Computed values

Crystal & Case & Theory & Remark & Result \\
\hline
clean TiN(100) & tricarbonyl(trimethylenemethane)ruthenium adsorbed on a full inhibitor layer of diethyl disulfide (bound by Et2S2 → 2 C2H5S*; 2.8 per nm²), less one molecule per cell,, 1.78 nm² surface unit cell, gas-phase pressure of 10 Pa & transition-state theory on rev-vdW-DF2//r2SCAN+rVV10 & not checked against measurements; with estimated vibrations & log10 of the equilibrium fractional coverage by the intact molecule, ignoring reactions (250 °C) -7.6 \\
clean Mo(110) surface & MoCl5 adsorbed on a full inhibitor layer of (dimethylamino)dimethyl(octyl)silane (bound by SiMe2(nOct)(NMe2) → SiC12H28N* + ½ H2; 2.6 per nm²), 1.54 nm² surface unit cell, gas-phase pressure of 10 Pa & transition-state theory on rev-vdW-DF2//r2SCAN+rVV10 & not checked against measurements; each molecule is taken to wait as the bound ion; the adsorbed precursor is ionized, so this holds only at about one per cell; with estimated vibrations & log10 of the equilibrium fractional coverage by the intact molecule, ignoring reactions (400 °C) 0.0 \\
bare W(110) & bis(acetylacetonato)dioxomolybdenum adsorbed on a full inhibitor layer of acetic acid (bound by AcOH → C2H3O2* + ½ H2; 7.4 per nm²), less one molecule per cell,, 1.48 nm² cell, gas at 10 Pa & transition-state theory on optB88-vdW//r2SCAN+rVV10 & not checked against measurements; with estimated vibrations & log10 of the equilibrium fractional coverage by the intact molecule, ignoring reactions (250 °C) -6.5 \\
a-Al$_{2}$O$_{3}$ (7.2 OH/nm²) bearing O-Ru(EtCp)* formed by O-H* + Ru(EtCp)(NC4H4) → O-Ru(EtCp)* + C4H4NH & H2 adsorbed, 1.11 nm² surface unit cell, gas-phase pressure of 10 Pa & transition-state theory on ωB97M-V//r2SCAN+rVV10 & not checked against measurements; one patch of a glass that a learned potential made; the precursor's own reaction is doubtful; the reference surface relaxed to a lower form; the slab has a lower form & log10 of the equilibrium fractional coverage by the intact molecule, ignoring reactions (250 °C) -8.3 \\
amorphous SiO$_{2}$ with 4.1 OH/nm², functionalized by O-H* + WCl$_{5}$ → O-WCl$_{4}$* + HCl & H2 adsorbed, 1.45 nm² surface unit cell, gas-phase pressure of 10 Pa & transition-state theory on r2SCAN+rVV10 & not checked against measurements; one patch of a glass that a learned potential made; the precursor's own reaction is doubtful; the slab has a lower form & log10 of the equilibrium fractional coverage by the intact molecule, ignoring reactions (250 °C) -7.5 \\
hydroxylated rutile SnO2(110), with 4.7 terminal OH and 4.7 bridging OH per nm² & (cyclopentadienyl)tris(dimethylamido)hafnium adsorbed, 1.29 nm² cell, gas at 10 Pa & transition-state theory on optB88-vdW//r2SCAN+rVV10 & not checked against measurements; an electron probably moves on adsorption; sensitive to the slab's thickness & log10 of the equilibrium fractional coverage by the intact molecule, ignoring reactions (250 °C) -4.8 \\
bare Ru(0001) & triethylaluminium adsorbed on a full inhibitor layer of butanethiol (bound by BuSH → C4H9S* + ½ H2; 5.7 per nm²), 1.57 nm² cell, gas at 10 Pa & transition-state theory on rev-vdW-DF2//r2SCAN+rVV10 & not checked against measurements; with estimated vibrations & log10 of the equilibrium fractional coverage by the intact molecule, ignoring reactions (250 °C) -9.7 \\
unpassivated (111)-oriented CoSi$_{2}$ with a terminal Si-Co-Si trilayer & HfCl4 adsorbed on a full inhibitor layer of aniline (bound by aniline → C6H6N* + H*; 3.6 per nm²), less one molecule per cell,, 1.10 nm² surface unit cell, gas-phase pressure of 10 Pa & transition-state theory on optB88-vdW//r2SCAN+rVV10 & not checked against measurements; with estimated vibrations & log10 of the equilibrium fractional coverage by the intact molecule, ignoring reactions (250 °C) -2.5 \\